{"compound": "AgCu₂VSe₄", "space_group": "P4̄2m", "system": "neutral Vac_Ag, 32-atom supercell, referenced to the pure elements", "method": "PBEsol", "energy of formation [eV]": 0.7}